Simulation summary

silanol-terminated SiO2(101) in the α-cristobalite structure, αOH = 4.9 OH/nm² (single silanols only), reaction O-H* + Hf(NEtMe)4 → O-Hf(NEtMe)3* + HNEtMe (first ligand exchange), 1.63 nm² cell by ωB97M-V//r2SCAN+rVV10 (remark: r2SCAN+rVV10 missed its lab check on barriers; a barrierless path may exist; a lower path may exist) → activation barrier from the adsorbed state 0.04 eV, transition state energy with respect to the isolated reactants -1.12 eV